Simulation summary

| formula | space group | functional | result |
|---|---|---|---|
| rhombohedral Au2Cl3 | R-3c | DFT-PBEsol | electronic density of states near the Fermi level (within about 0.2 eV) 0.927 states/eV per atom |
| rhombohedral ZnSnSbBi | R3m | DFT-PBE | mass density 7.557 g/cc; mean nearest-neighbour distance 2.951 angstrom; cell length a 4.410 angstrom; lattice parameter c 20.15 angstrom; ⟨d_NN⟩ (Zn site, 7-fold coordination) 2.943 angstrom |